{"formula": "BeZnS2", "sg": "P3m1", "case": "-3% (0001) biaxial strain", "xc": "PET-MAD-S 1.6 (machine-learned potential)", "energy relative to the unstrained structure [meV atom⁻¹]": 18.45, "mean biaxial stress (tension positive) [GPa]": -6.074}
{"formula": "rutile SnO2", "sg": "P42/mnm", "case": "+1.5% biaxial strain in the (001) plane", "xc": "revPBE+D3(BJ)", "energy relative to the unstrained structure [meV atom⁻¹]": 4.187, "mean biaxial stress (tension positive) [GPa]": 3.482}
{"formula": "delafossite AgInO2", "sg": "R-3m", "case": "+4.5% biaxial strain in the (0001) plane", "xc": "vdW-DF-cx", "energy relative to the unstrained structure [meV atom⁻¹]": 31.58, "mean biaxial stress (tension positive) [GPa]": 6.946}
{"formula": "wurtzite zinc sulfide", "case": "+3% (0001) biaxial strain, out-of-plane dimension fixed", "xc": "PET-OMat-S (machine-learned potential)", "energy relative to the unstrained structure [meV atom⁻¹]": 17.74, "mean biaxial stress (tension positive) [GPa]": 4.306}
{"formula": "lanthanum hexaboride (LaB6)", "sg": "Pm-3m", "case": "-2.4% (001) biaxial strain", "xc": "PET-OMat-S (machine-learned potential)", "energy relative to the unstrained structure [meV atom⁻¹]": 18.38, "mean biaxial stress (tension positive) [GPa]": -12.83}
{"formula": "Ge3Si", "sg": "P-4m2", "case": "+3% (001) biaxial strain", "xc": "DFT-PBE", "energy relative to the unstrained structure [meV atom⁻¹]": 15.50, "mean biaxial stress (tension positive) [GPa]": 3.417}
{"formula": "cadmium diarsenide (CdAs2)", "sg": "I4_122", "case": "-0.8% (001) biaxial strain", "xc": "RPBE", "energy relative to the unstrained structure [meV atom⁻¹]": 0.978, "mean biaxial stress (tension positive) [GPa]": -0.398}
{"formula": "B2NP", "sg": "Cm", "case": "-1.5% uniaxial strain along [010]", "xc": "r²SCAN+D3(BJ)", "energy relative to the unstrained structure [meV atom⁻¹]": 3.840, "σ (uniaxial, tension positive) [GPa]": -8.689}
{"formula": "zinc-blende aluminum arsenide", "case": "+2.25% axial strain along [111] at fixed cross-section", "xc": "DFT-PBE", "energy relative to the unstrained structure [meV atom⁻¹]": 4.914, "σ (uniaxial, tension positive) [GPa]": 2.934}
{"formula": "β-tin", "case": "+1% (001) biaxial strain", "xc": "GFN1-xTB (tight binding)", "energy relative to the unstrained structure [meV atom⁻¹]": 3.492, "mean biaxial stress (tension positive) [GPa]": 2.523}
{"formula": "Ti2Pt2GeSi", "sg": "P-4m2", "case": "under +4.5% shear between [001] and [110]", "xc": "DFT-PBEsol", "energy relative to the unstrained structure [meV atom⁻¹]": 9.716, "τ_shear [GPa]": 4.084}
{"formula": "2H-silicon carbide", "case": "uniaxial [0001] strain of +1.2%", "xc": "Vashishta (force field)", "energy relative to the unstrained structure [meV atom⁻¹]": 1.371, "σ (uniaxial, tension positive) [GPa]": 3.628}
{"formula": "wurtzite ZnTe", "sg": "P63mc", "case": "-3.6% biaxial strain in the (0001) plane, other dimensions held", "xc": "DFT-PBEsol", "energy relative to the unstrained structure [meV atom⁻¹]": 30.75, "mean biaxial stress (tension positive) [GPa]": -5.146}
{"formula": "beta′-MgAg", "case": "+4.5% (001) biaxial strain", "xc": "PET-MAD-S 1.6 (machine-learned potential)", "energy relative to the unstrained structure [meV atom⁻¹]": 13.82, "mean biaxial stress (tension positive) [GPa]": 2.947}
{"formula": "zincite (zinc oxide)", "case": "+2.25% (0001) biaxial strain, out-of-plane dimension fixed", "xc": "Tersoff (force field)", "energy relative to the unstrained structure [meV atom⁻¹]": 11.70, "mean biaxial stress (tension positive) [GPa]": 6.755}
{"formula": "MgZnSSe", "sg": "P3m1", "case": "-1.5% (0001) biaxial strain, out-of-plane dimension fixed", "xc": "DFT (LDA)", "energy relative to the unstrained structure [meV atom⁻¹]": 4.728, "mean biaxial stress (tension positive) [GPa]": -2.318}
{"formula": "B1 sodium chloride", "case": "+1.5% (001) biaxial strain, out-of-plane dimension fixed", "xc": "DFT (LDA)", "energy relative to the unstrained structure [meV atom⁻¹]": 2.342, "mean biaxial stress (tension positive) [GPa]": 1.136}
{"formula": "H2CdO2", "sg": "P-3m1", "case": "-2.4% biaxial strain in the (0001) plane, other dimensions held", "xc": "PET-MAD-S 1.6+D3(BJ) (machine-learned potential)", "energy relative to the unstrained structure [meV atom⁻¹]": 6.425, "mean biaxial stress (tension positive) [GPa]": -4.595}
{"formula": "zinc-blende aluminum phosphide", "case": "+2.4% (001) biaxial strain, out-of-plane dimension fixed", "xc": "PET-MAD-S 1.6 (machine-learned potential)", "energy relative to the unstrained structure [meV atom⁻¹]": 12.66, "mean biaxial stress (tension positive) [GPa]": 3.938}
{"formula": "GaBAs2", "sg": "R3m", "case": "+2.4% (0001) biaxial strain", "xc": "DFT (r2SCAN)", "energy relative to the unstrained structure [meV atom⁻¹]": 12.92, "mean biaxial stress (tension positive) [GPa]": 4.569}
{"formula": "MgZnO2", "sg": "R-3m", "case": "+4.5% biaxial strain in the (0001) plane, other dimensions held", "xc": "r²SCAN+D3(BJ)", "energy relative to the unstrained structure [meV atom⁻¹]": 47.92, "mean biaxial stress (tension positive) [GPa]": 16.81}
{"formula": "sphalerite-type cadmium selenide", "case": "+1.6% (001) biaxial strain, out-of-plane dimension fixed", "xc": "Stillinger-Weber (force field)", "energy relative to the unstrained structure [meV atom⁻¹]": 5.349, "mean biaxial stress (tension positive) [GPa]": 1.878}
{"formula": "fluorite-type strontium chloride", "sg": "Fm-3m", "case": "uniaxial [111] strain of -3%", "xc": "PET-OMat-S (machine-learned potential)", "energy relative to the unstrained structure [meV atom⁻¹]": 2.181, "σ (uniaxial, tension positive) [GPa]": -0.800}
{"formula": "SnSi3", "sg": "P3m1", "case": "+2% (0001) biaxial strain, out-of-plane dimension fixed", "xc": "DFT-PBEsol", "energy relative to the unstrained structure [meV atom⁻¹]": 9.823, "mean biaxial stress (tension positive) [GPa]": 3.293}
{"formula": "GaBP2", "sg": "R3m", "case": "under +5.4% shear between [0001] and [1-100]", "xc": "DFT (LDA)", "energy relative to the unstrained structure [meV atom⁻¹]": 10.23, "τ_shear [GPa]": 3.814}
{"formula": "antifluorite lithium selenide", "case": "+2% (111) biaxial strain, out-of-plane dimension fixed", "xc": "PET-OMat-S (machine-learned potential)", "energy relative to the unstrained structure [meV atom⁻¹]": 3.603, "mean biaxial stress (tension positive) [GPa]": 1.439}
{"formula": "CuAl2-type AgIn2", "case": "+1% (001) biaxial strain, out-of-plane dimension fixed", "xc": "PET-MAD-S 1.6 (machine-learned potential)", "energy relative to the unstrained structure [meV atom⁻¹]": 1.656, "mean biaxial stress (tension positive) [GPa]": 1.157}
{"formula": "CsCl-type TiRu", "case": "+1% (110) biaxial strain", "xc": "PET-OMat-S (machine-learned potential)", "energy relative to the unstrained structure [meV atom⁻¹]": 3.283, "mean biaxial stress (tension positive) [GPa]": 3.521}
{"formula": "Cu3Au-type Pt3Sn", "case": "+1% (001) biaxial strain", "xc": "PET-MAD-S 1.6 (machine-learned potential)", "energy relative to the unstrained structure [meV atom⁻¹]": 1.416, "mean biaxial stress (tension positive) [GPa]": 1.335}
{"formula": "AlBP2", "sg": "P-4m2", "case": "-2.25% (110) biaxial strain, out-of-plane dimension fixed", "xc": "PET-OMat-S (machine-learned potential)", "energy relative to the unstrained structure [meV atom⁻¹]": 14.29, "mean biaxial stress (tension positive) [GPa]": -6.601}
{"formula": "brucite MgH2O2", "sg": "P-3m1", "case": "+1% biaxial strain in the (0001) plane", "xc": "DFT (LDA)", "energy relative to the unstrained structure [meV atom⁻¹]": 0.905, "mean biaxial stress (tension positive) [GPa]": 2.222}
{"formula": "lithium niobite (LiNbO2)", "case": "-0.75% (0001) biaxial strain", "xc": "DFT-PBEsol", "energy relative to the unstrained structure [meV atom⁻¹]": 2.068, "mean biaxial stress (tension positive) [GPa]": -4.233}